r²SCAN + T-matrix and Boltzmann transport predicts that a Cl-on-N substitution in AlN (defect charge +2, conc. 1E20 cm-3, w/o free-carrier scattering, directional avg.) (remark: this method missed its lab check on dopants that give free carriers; the defect's scattering is probably a little low) has a κ$_{lat}$(200 K) of 280 W/m·K, a κ$_{lat}$(400 K) of 127 W/m·K and a κ$_{lat}$(600 K) of 87.0 W/m·K.